First-principles data

With DD-PBE0 on HSE06 geometries, we obtain for a pair made of magnesium on the aluminum site and germanium on the aluminum site (Mg_Al–Ge_Al) in aluminum nitride (charge -1, spin 1/2, about C1 symmetry, nucleus: Al with 4 N at 1.83 to 1.91 Å, 3.21 Å from the atom with the most spin) (remark: this charge is never the stable one; rough, as it's sensitive to the k-mesh; the isotropic part lacks core polarization) an isotropic ²⁷Al hyperfine coupling a of 12.8 MHz and an axial ²⁷Al hyperfine coupling b (A∥ = a + 2b) of 1.40 MHz.
Calculations on silicon on the aluminum site (Si_Al) in theta-alumina (charge 0, spin 1/2, on the Al site with 4 O at a mean 1.77 Å, about C1 symmetry, nucleus: Al with 6 O at 1.86 to 2.00 Å, 3.29 Å from the atom with the most spin) with DD-PBE0 on HSE06 geometries (remark: this charge is never the stable one; the isotropic part lacks core polarization) yield an isotropic ²⁷Al hyperfine coupling a of 43.7 MHz and an axial ²⁷Al hyperfine coupling b (A∥ = a + 2b) of 2.21 MHz.